With hybrid DFT (HSE06), we obtain for interstitial vanadium (V, which isn't a vacancy) in diamond cubic Si (Fd-3m) (charge 0, spin 5/2, about Td symmetry, nucleus: Si with 4 Si at 2.36 Å, 6.09 Å from the atom with the most spin, mean of 24 alike) (remark: the ground state is unsure) an atomic spin population (Voronoi partitioning) of 0.008 electrons, an integrated s spin density inside the atomic PAW sphere of 0.001 electrons and a p-orbital spin population in the atom's PAW sphere of 0.002 electrons.
With r2SCAN on HSE06 geometries, we obtain for N in an interstitial position neighboring N in an interstitial position in 4H-carborundum (4H polytype, charge +1, spin 1/2, about C1 symmetry, nucleus: C with 2 N at 1.39 to 1.43 Å and 3 Si at 1.90 to 2.24 Å, 1.43 Å from the atom with the most spin) (remark: this charge is never the stable one) an atomic spin population (Voronoi partitioning) of 0.147 electrons.